Calculated properties

K6OSe2 (space group #164) | DSH | onset of strong absorption (10 per μm): 4.694 eV | reflectance at 589 nm: 8.220 % | refractive index at 589 nm: 1.804 | extinction coefficient at 589 nm: 0.000 | refractive index at 193 nm: 2.574 | extinction coefficient at 193 nm: 0.494
KSrP (space group #129) | DD-RSH-CAM | onset of strong absorption (10 per μm): 2.817 eV | reflectance at 589 nm: 19.12 % | refractive index at 589 nm: 2.554 | extinction coefficient at 589 nm: 0.000 | refractive index at 193 nm: 1.035 | extinction coefficient at 193 nm: 1.385
HgZn5S5Se (space group #156), under uniaxial strain of -0.8% in the [0001] direction | r²SCAN | onset of strong absorption (10 per μm): 3.401 eV | reflectance at 589 nm: 20.19 % | refractive index at 589 nm: 2.626 | extinction coefficient at 589 nm: 0.111 | refractive index at 193 nm: 2.418 | extinction coefficient at 193 nm: 1.844
Li8TeSe3O16 (space group #3) | mBJ | onset of strong absorption (10 per μm): 4.869 eV | reflectance at 589 nm: 7.092 % | refractive index at 589 nm: 1.726 | extinction coefficient at 589 nm: 0.000 | refractive index at 193 nm: 1.664 | extinction coefficient at 193 nm: 0.264
Ti4Co3IrP4 (space group #215), fixed Ti4Co3IrAs4 cell | GGA-PBEsol | onset of strong absorption (10 per μm): 1.918 eV | reflectance at 589 nm: 57.64 % | refractive index at 589 nm: 6.866 | refractive index at 193 nm: 1.701 | extinction coefficient at 193 nm: 2.173
CdZnSSe (space group P63mc), on the lattice of MgZnSSe | r²SCAN | onset of strong absorption (10 per μm): 3.429 eV | reflectance at 589 nm: 21.40 % | refractive index at 589 nm: 2.708 | extinction coefficient at 589 nm: 0.179 | refractive index at 193 nm: 2.417 | extinction coefficient at 193 nm: 2.050
B2PN (space group #38) | r²SCAN | onset of strong absorption (10 per μm): 2.096 eV | reflectance at 589 nm: 30.10 % | refractive index at 589 nm: 3.357 | extinction coefficient at 589 nm: 0.475 | refractive index at 193 nm: 2.168 | extinction coefficient at 193 nm: 0.587
CaSn2S3 (space group #164), P = 4.5 GPa | r²SCANh+SOC | onset of strong absorption (10 per μm): 2.164 eV | reflectance at 589 nm: 37.42 % | refractive index at 589 nm: 4.107 | extinction coefficient at 589 nm: 0.410 | refractive index at 193 nm: 1.350 | extinction coefficient at 193 nm: 2.279
CuYS2 (space group #115) | MGGAC | onset of strong absorption (10 per μm): 2.585 eV | reflectance at 589 nm: 24.57 % | refractive index at 589 nm: 2.966 | extinction coefficient at 589 nm: 0.025 | refractive index at 193 nm: 2.178 | extinction coefficient at 193 nm: 1.247
spinel Ni2GeO4, P = 2.5 GPa | r²SCAN | onset of strong absorption (10 per μm): 2.823 eV | reflectance at 589 nm: 15.58 % | refractive index at 589 nm: 2.304 | extinction coefficient at 589 nm: 0.001 | refractive index at 193 nm: 2.024 | extinction coefficient at 193 nm: 0.782
Rb2TeO2F4 (space group #87), under uniaxial strain of -0.75% in the [100] direction | GW (G₀W₀@r²SCAN) | onset of strong absorption (10 per μm): 8.419 eV | reflectance at 589 nm: 3.158 % | refractive index at 589 nm: 1.432 | extinction coefficient at 589 nm: 0.000 | refractive index at 193 nm: 1.512 | extinction coefficient at 193 nm: 0.000
SrPbZn2O2S2 (space group #156), under uniaxial strain of -2.4% in the [11-20] direction | rev-vdW-DF2 | onset of strong absorption (10 per μm): 2.983 eV | reflectance at 589 nm: 23.52 % | refractive index at 589 nm: 2.883 | extinction coefficient at 589 nm: 0.013 | refractive index at 193 nm: 2.140 | extinction coefficient at 193 nm: 1.832
YbI2 (space group #58), sheared by +5.4% between the [001] and [100] axes | MS2 | onset of strong absorption (10 per μm): 4.844 eV | reflectance at 589 nm: 12.12 % | refractive index at 589 nm: 2.068 | extinction coefficient at 589 nm: 0.000 | refractive index at 193 nm: 2.292 | extinction coefficient at 193 nm: 1.597
Al4As3Sb (space group P-4m2) | DD-PBE0 | onset of strong absorption (10 per μm): 3.027 eV | reflectance at 589 nm: 29.21 % | refractive index at 589 nm: 3.351 | extinction coefficient at 589 nm: 0.039 | refractive index at 193 nm: 1.280 | extinction coefficient at 193 nm: 2.702
Sc2VAsO8 (space group I-4) | GGA-PBEsol | onset of strong absorption (10 per μm): 2.837 eV | reflectance at 589 nm: 20.55 % | refractive index at 589 nm: 2.659 | extinction coefficient at 589 nm: 0.000 | refractive index at 193 nm: 2.631 | extinction coefficient at 193 nm: 1.480
K3Ag3SbAs (space group #160), P = 1.5 GPa | HISS | onset of strong absorption (10 per μm): 2.357 eV | reflectance at 589 nm: 31.01 % | refractive index at 589 nm: 3.478 | extinction coefficient at 589 nm: 0.336 | refractive index at 193 nm: 1.048 | extinction coefficient at 193 nm: 1.515
ScY6GaN8 (space group P3m1) | HSE | onset of strong absorption (10 per μm): 3.190 eV | reflectance at 589 nm: 21.84 % | refractive index at 589 nm: 2.755 | extinction coefficient at 589 nm: 0.010 | refractive index at 193 nm: 2.244 | extinction coefficient at 193 nm: 1.321
BiTeF (space group #156) | r²SCANh | onset of strong absorption (10 per μm): 2.600 eV | reflectance at 589 nm: 33.34 % | refractive index at 589 nm: 3.727 | extinction coefficient at 589 nm: 0.142 | refractive index at 193 nm: 0.735 | extinction coefficient at 193 nm: 2.260
ZrSeTe (space group I212121), +0.5% uniaxial strain along [010] | r²SCAN | onset of strong absorption (10 per μm): 1.933 eV | reflectance at 589 nm: 30.00 % | refractive index at 589 nm: 3.341 | extinction coefficient at 589 nm: 0.496 | refractive index at 193 nm: 1.538 | extinction coefficient at 193 nm: 1.149
AgAlS2 (space group R3m) | HSE | onset of strong absorption (10 per μm): 3.775 eV | reflectance at 589 nm: 19.75 % | refractive index at 589 nm: 2.599 | extinction coefficient at 589 nm: 0.000 | refractive index at 193 nm: 2.681 | extinction coefficient at 193 nm: 1.282; vs experiment: AgAlS2 (chalcopyrite, I-42d): refractive index = 2.3
CuAu-ordered CuInS2 (space group #115), under uniaxial strain of +0.5% in the [110] direction | HSE | onset of strong absorption (10 per μm): 2.881 eV | reflectance at 589 nm: 20.02 % | refractive index at 589 nm: 2.607 | extinction coefficient at 589 nm: 0.168 | refractive index at 193 nm: 2.420 | extinction coefficient at 193 nm: 1.416; vs experiment: unstrained CuInS2 (chalcopyrite, I-42d): refractive index = 2.6
SiSn (space group #186) | GGA-PBEsol | onset of strong absorption (10 per μm): 1.641 eV | reflectance at 589 nm: 47.25 % | refractive index at 589 nm: 5.079 | extinction coefficient at 589 nm: 1.250 | refractive index at 193 nm: 0.675 | extinction coefficient at 193 nm: 2.272
HfGeO4 (space group Cmmm), -1.2% biaxial strain in the (100) plane | r²SCAN | onset of strong absorption (10 per μm): 5.621 eV | reflectance at 589 nm: 12.45 % | refractive index at 589 nm: 2.090 | extinction coefficient at 589 nm: 0.000 | refractive index at 193 nm: 2.749 | extinction coefficient at 193 nm: 0.663
Cd3HgS4 (space group #160), biaxial ε∥ = +3%, (11-20) plane | GGA-PBEsol | onset of strong absorption (10 per μm): 2.159 eV | reflectance at 589 nm: 23.67 % | refractive index at 589 nm: 2.816 | extinction coefficient at 589 nm: 0.442 | refractive index at 193 nm: 2.011 | extinction coefficient at 193 nm: 1.506